Calculated properties

Experiment gives SnS (Pnma) a formation enthalpy of -100 kJ/mol (298 K). Calculations on herzenbergite (tin monosulfide) with optB86b-vdW yield a formation energy of -0.54 eV/atom.
With r²SCAN, we obtain for Mg2AsN3 (Cmc21) a formation energy of -0.66 eV/atom.
Calculations on La4AsTe7 (P-4m2) with r²SCAN+rVV10 yield a formation energy of -1.60 eV/atom.
Calculations on Ba2Ge2Te5 (Pna21) with r²SCAN+rVV10 yield a formation energy of -1.03 eV/atom.